First-principles data

1. MgTi5Ni6 [C2/m], Ta substituting for Ti (site 2 of 3), 1 in 10: BEEF-vdW (remark: doubtful: it includes the strain energy of another functional's geometry) substitutional energy 0.65 eV